Calculated properties

the Cr8Ru(110) surface [#139] (6.0 Å thick film) was studied in DFT-PBEsol (remark: doubtful), where its specific surface energy equals 3.71 J/m2.

the Zr2Co3Al(10-10) surface [#194] (4.4 Å thick film) was studied in HSE03 (remark: doubtful: it includes the strain energy of another functional's geometry), where its specific surface energy equals 1.45 J/m2.

the Zn3SSe2(010) surface [#9] (17.6 Å thick film) was studied in DFT-PBEsol, where its specific surface energy equals 0.47 J/m2.

the Y2Zr2N3(001) surface [#12] (5.5 Å thick film) was studied in LDA (VWN) (remark: doubtful: it includes the strain energy of another functional's geometry), where its specific surface energy equals 2.01 J/m2.

The (11-20) surface of Mg4Pt2GaGe [P-6m2] (6.5 Å film) was studied in SevenNet-0 (machine-learned potential), where its specific surface energy equals 0.80 J/m2.

Within SevenNet-0+D3(BJ) (machine-learned potential), the KTbS2(11-20) surface [#166] (4.0 Å thick film) is found to have a specific surface energy of 0.74 J/m2.

the Sr3Bi2O(110) surface [#63] (7.5 Å thick film) was studied in DFT-r2SCAN, where its specific surface energy equals 0.67 J/m2.

Within r²SCAN+SOC, the (001) surface of Sc2Zr2N3 [C2/m] (5.4 Å film) (remark: doubtful: it includes the strain energy of another functional's geometry) is found to have a specific surface energy of 2.11 J/m2.

The (010) surface of Ba2CN2I2 [C2/m] (9.5 Å film) was studied in r²SCAN+SOC (remark: doubtful: it includes the strain energy of another functional's geometry), where its specific surface energy equals 0.25 J/m2.

The (11-20) surface of Co2AgAl [P3m1] (5.4 Å film) was studied in DFT-r2SCAN, where its specific surface energy equals 1.45 J/m2.

the Pd3ZnIn2(101) surface [#123] (12.0 Å thick film) was studied in r²SCAN+SOC (remark: doubtful: it includes the strain energy of another functional's geometry), where its specific surface energy equals 1.31 J/m2.

Within DFT-r2SCAN, the PbVO3Cl(001) surface [#62] (3.6 Å thick film) is found to have a specific surface energy of 0.30 J/m2.